First-principles data

According to r2SCAN, Mg5In5Ga2 (space group C2/m) (remark: metallic, and in good metals electrons carry most of the heat) has a bulk-to-shear modulus ratio of 3.63, a longitudinal sound velocity of 3.56 km/s, a transverse speed of sound of 1.60 km/s, an average sound speed v_avg of 1.80 km/s, a Debye characteristic temperature of 191 K and a κph,min of 0.48 W/m·K.

At the r2SCAN level, CsCl-type SmTl (remark: metallic, and in good metals electrons carry most of the heat) shows a bulk-to-shear modulus ratio of 3.16, a longitudinal sound velocity of 2.86 km/s, a transverse speed of sound of 1.35 km/s, an average sound speed v_avg of 1.52 km/s, a Debye characteristic temperature of 148 K and a κph,min of 0.33 W/m·K.

According to r2SCAN+rVV10, Hg2CdSe2S (space group Cmc2_1) has a bulk-to-shear modulus ratio of 4.24, a longitudinal sound velocity of 3.23 km/s, a transverse speed of sound of 1.37 km/s, an average sound speed v_avg of 1.55 km/s, a Debye characteristic temperature of 152 K and a κph,min of 0.36 W/m·K.

According to r2SCAN, SrCu2Ga5 (space group Immm) (remark: metallic, and in good metals electrons carry most of the heat) has a bulk-to-shear modulus ratio of 1.70, a longitudinal sound velocity of 4.44 km/s, a transverse speed of sound of 2.55 km/s, an average sound speed v_avg of 2.83 km/s, a Debye characteristic temperature of 323 K and a κph,min of 0.78 W/m·K.

At the r2SCAN level, Y4ScAg5 (space group P4/mmm) (remark: metallic, and in good metals electrons carry most of the heat) shows a bulk-to-shear modulus ratio of 2.44, a longitudinal sound velocity of 4.14 km/s, a transverse speed of sound of 2.13 km/s, an average sound speed v_avg of 2.39 km/s, a Debye characteristic temperature of 250 K and a κph,min of 0.58 W/m·K.

According to r2SCAN+rVV10, Ta3WSe8 (space group Cm) (remark: metallic, and in good metals electrons carry most of the heat) has a bulk-to-shear modulus ratio of 1.56, a longitudinal sound velocity of 3.25 km/s, a transverse speed of sound of 1.91 km/s, an average sound speed v_avg of 2.12 km/s, a Debye characteristic temperature of 226 K and a κph,min of 0.50 W/m·K.

At the r2SCAN level, NaCr2AmO8 (space group I-4m2) shows a bulk-to-shear modulus ratio of 2.55, a longitudinal sound velocity of 4.78 km/s, a transverse speed of sound of 2.42 km/s, an average sound speed v_avg of 2.72 km/s, a Debye characteristic temperature of 337 K and a κph,min of 0.93 W/m·K.

At the r2SCAN level, CrTi2S4 (space group C2/m) shows a bulk-to-shear modulus ratio of 1.39, a longitudinal sound velocity of 6.22 km/s, a transverse speed of sound of 3.77 km/s, an average sound speed v_avg of 4.16 km/s, a Debye characteristic temperature of 482 K and a κph,min of 1.2 W/m·K.

At the r2SCAN+rVV10 level, CaIn4Se7 (space group Pmn21) shows a bulk-to-shear modulus ratio of 1.85, a longitudinal sound velocity of 2.63 km/s, a transverse speed of sound of 1.47 km/s, an average sound speed v_avg of 1.64 km/s, a Debye characteristic temperature of 155 K and a κph,min of 0.31 W/m·K.

According to r2SCAN, LaNiCuIn5 (space group Imm2) (remark: metallic, and in good metals electrons carry most of the heat) has a bulk-to-shear modulus ratio of 2.19, a longitudinal sound velocity of 3.91 km/s, a transverse speed of sound of 2.09 km/s, an average sound speed v_avg of 2.33 km/s, a Debye characteristic temperature of 248 K and a κph,min of 0.58 W/m·K.

According to r2SCAN, Gd3GaO (space group Pm-3m) (remark: metallic, and in good metals electrons carry most of the heat) has a bulk-to-shear modulus ratio of 1.76, a longitudinal sound velocity of 4.18 km/s, a transverse speed of sound of 2.37 km/s, an average sound speed v_avg of 2.64 km/s, a Debye characteristic temperature of 283 K and a κph,min of 0.64 W/m·K.

According to r2SCAN+rVV10, ZrSnSe3S (space group Pmn2_1) has a bulk-to-shear modulus ratio of 1.78, a longitudinal sound velocity of 3.21 km/s, a transverse speed of sound of 1.82 km/s, an average sound speed v_avg of 2.02 km/s, a Debye characteristic temperature of 204 K and a κph,min of 0.44 W/m·K.